Simulation summary

formula & space group & functional & result \\
\hline
Ru$_2$GaB$_2$ & I4/mmm, #139 & r²SCAN & interband imaginary permittivity ε″ at 0.5 eV 9.5; interband imaginary permittivity ε″ at 0.75 eV 9.2; interband imaginary permittivity ε″ at 1 eV 4.5; interband imaginary permittivity ε″ at 1.25 eV 3.5; interband imaginary permittivity ε″ at 1.5 eV 4.3; interband imaginary permittivity ε″ at 2 eV 8.4 \\
La$_4$Pd$_{12}$As & Im$\bar{3}$m, #229 & r²SCAN & interband imaginary permittivity ε″ at 3 eV 16; interband imaginary permittivity ε″ at 5 eV 9.8 \\
ZrAl$_8$C$_7$ & R$\bar{3}$m, #166 & r²SCAN & interband imaginary permittivity ε″ at 3 eV 4.1; interband imaginary permittivity ε″ at 5 eV 9.2 \\
Sc$_2$NiPt & Fm$\bar{3}$m, #225 & r²SCAN & interband imaginary permittivity ε″ at 3 eV 7.6; interband imaginary permittivity ε″ at 5 eV 12 \\
Zr$_6$AlC$_4$ & Cmcm, #63 & r²SCAN & interband imaginary permittivity ε″ at 3 eV 13; interband imaginary permittivity ε″ at 5 eV 8.8 \\
YIr$_4$Ga$_6$ & P$\bar{6}$m2, #187 & r²SCAN & interband imaginary permittivity ε″ at 3 eV 12; interband imaginary permittivity ε″ at 5 eV 8.9 \\
SrLa$_2$Cu$_2$ & P4/mbm, #127 & r²SCAN & interband imaginary permittivity ε″ at 0.5 eV 81; interband imaginary permittivity ε″ at 0.75 eV 42; interband imaginary permittivity ε″ at 1 eV 35; interband imaginary permittivity ε″ at 1.25 eV 28; interband imaginary permittivity ε″ at 1.5 eV 24; interband imaginary permittivity ε″ at 2 eV 13 \\
CaPtIn$_5$ & P4/mmm, #123 & r²SCAN & interband imaginary permittivity ε″ at 0.5 eV 51; interband imaginary permittivity ε″ at 0.75 eV 49; interband imaginary permittivity ε″ at 1 eV 48; interband imaginary permittivity ε″ at 1.25 eV 40; interband imaginary permittivity ε″ at 1.5 eV 35; interband imaginary permittivity ε″ at 2 eV 24 \\
LaCu$_6$Ge$_2$ & P4/mmm, #123 & r²SCAN & interband imaginary permittivity ε″ at 3 eV 10; interband imaginary permittivity ε″ at 5 eV 7.7 \\
Ca$_4$AuIn$_3$ & P4/mmm, #123 & r²SCAN & interband imaginary permittivity ε″ at 0.5 eV 61; interband imaginary permittivity ε″ at 0.75 eV 24; interband imaginary permittivity ε″ at 1 eV 13; interband imaginary permittivity ε″ at 1.25 eV 13; interband imaginary permittivity ε″ at 1.5 eV 14; interband imaginary permittivity ε″ at 2 eV 8.0 \\
LiAcPt$_2$Sn$_2$ & P$\bar{3}$m1, #164 & r²SCAN & interband imaginary permittivity ε″ at 0.5 eV 38; interband imaginary permittivity ε″ at 0.75 eV 21; interband imaginary permittivity ε″ at 1 eV 23; interband imaginary permittivity ε″ at 1.25 eV 14; interband imaginary permittivity ε″ at 1.5 eV 21; interband imaginary permittivity ε″ at 2 eV 11 \\
La$_2$Rh$_3$AgAs$_4$ & P$\bar{4}$m2, #115 & r²SCAN & interband imaginary permittivity ε″ at 3 eV 11; interband imaginary permittivity ε″ at 5 eV 8.1 \\
Ti2NiIr & Fm-3m & r²SCAN & interband imaginary permittivity ε″ at 0.5 eV 86; interband imaginary permittivity ε″ at 0.75 eV 76; interband imaginary permittivity ε″ at 1 eV 42; interband imaginary permittivity ε″ at 1.25 eV 16; interband imaginary permittivity ε″ at 1.5 eV 12; interband imaginary permittivity ε″ at 2 eV 11 \\
CaNi$_6$Zn$_6$ & Immm, #71 & r²SCAN & interband imaginary permittivity ε″ at 3 eV 12; interband imaginary permittivity ε″ at 5 eV 5.0 \\
BaZn2 & C2/m & r²SCAN & interband imaginary permittivity ε″ at 3 eV 9.3; interband imaginary permittivity ε″ at 5 eV 3.7 \\
CeY$_2$N$_3$ & P$\bar{3}$m1, #164 & r²SCAN & interband imaginary permittivity ε″ at 3 eV 5.6; interband imaginary permittivity ε″ at 5 eV 4.1 \\
Ca$_2$IrAl & R3m, #160 & r2SCAN+rVV10 & interband imaginary permittivity ε″ at 3 eV 6.8; interband imaginary permittivity ε″ at 5 eV 3.1 \\
Pt$_2$HfGa & Fm$\bar{3}$m, #225 & r²SCAN & interband imaginary permittivity ε″ at 3 eV 7.8; interband imaginary permittivity ε″ at 5 eV 12 \\
Mg4Rh2PdAg & R-3m & r²SCAN & interband imaginary permittivity ε″ at 3 eV 8.8; interband imaginary permittivity ε″ at 5 eV 3.7 \\
BaRh2AsP & Cmcm & r²SCAN & interband imaginary permittivity ε″ at 3 eV 11; interband imaginary permittivity ε″ at 5 eV 6.8 \\
Mn3S4 & Fd-3m & r²SCAN & interband imaginary permittivity ε″ at 3 eV 8.6; interband imaginary permittivity ε″ at 5 eV 6.4 \\
CaNi2Sn & Pmma & r²SCAN & interband imaginary permittivity ε″ at 3 eV 9.7; interband imaginary permittivity ε″ at 5 eV 5.9 \\
FeBON & P4/nmm & r²SCAN & interband imaginary permittivity ε″ at 3 eV 8.6; interband imaginary permittivity ε″ at 5 eV 3.2 \\
V$_3$Cr$_2$Ga & P4/mmm, #123 & r²SCAN & interband imaginary permittivity ε″ at 3 eV 30; interband imaginary permittivity ε″ at 5 eV 9.8 \\
Pd$_5$InBi$_2$ & I4/mmm, #139 & r²SCAN & interband imaginary permittivity ε″ at 0.5 eV 99; interband imaginary permittivity ε″ at 0.75 eV 56; interband imaginary permittivity ε″ at 1 eV 45; interband imaginary permittivity ε″ at 1.25 eV 30; interband imaginary permittivity ε″ at 1.5 eV 25; interband imaginary permittivity ε″ at 2 eV 22 \\
Y$_3$ScAl$_8$ & P3m1, #156 & r²SCAN & interband imaginary permittivity ε″ at 3 eV 19; interband imaginary permittivity ε″ at 5 eV 7.9 \\
Ta$_{15}$Nb & Cmmm, #65 & r²SCAN & interband imaginary permittivity ε″ at 3 eV 15; interband imaginary permittivity ε″ at 5 eV 15 \\
PdIn4Ga & I41/amd & r²SCAN & interband imaginary permittivity ε″ at 3 eV 7.8; interband imaginary permittivity ε″ at 5 eV 3.6 \\
Pt3Cu4Au & I4/mmm & r²SCAN & interband imaginary permittivity ε″ at 0.5 eV 88; interband imaginary permittivity ε″ at 0.75 eV 49; interband imaginary permittivity ε″ at 1 eV 33; interband imaginary permittivity ε″ at 1.25 eV 26; interband imaginary permittivity ε″ at 1.5 eV 24; interband imaginary permittivity ε″ at 2 eV 15 \\
YZn5 & P6/mmm & r²SCAN & interband imaginary permittivity ε″ at 3 eV 23; interband imaginary permittivity ε″ at 5 eV 7.9 \\
Mg2RhGa & P63/mmc & r²SCAN & interband imaginary permittivity ε″ at 0.5 eV 38; interband imaginary permittivity ε″ at 0.75 eV 24; interband imaginary permittivity ε″ at 1 eV 19; interband imaginary permittivity ε″ at 1.25 eV 16; interband imaginary permittivity ε″ at 1.5 eV 10; interband imaginary permittivity ε″ at 2 eV 13 \\
Sc$_2$Ir & Pnma, #62 & r²SCAN & interband imaginary permittivity ε″ at 3 eV 14; interband imaginary permittivity ε″ at 5 eV 9.6 \\